We ran DFT (PBE) on B2 TiNi (Pm-3m) and found that its density of states within about 0.2 eV of the Fermi level is 1.404 states/eV per atom and its mean Fermi velocity is 3.358 10⁵ m/s.

When MoSSe3W (Cm) is calculated with optB88-vdW, the hole mass (harmonic mean over directions) is 0.826 m_e.

We ran GFN1-xTB (tight binding) on 6H-CSi (input structure in space group P63mc) and found that its energy relative to the R3m structure is -4.74 meV/atom.

When Bi3Te2Se (P3m1) is calculated with PET-OMat-S+D3(BJ) (machine-learned potential), the formation energy is -0.2 eV/atom.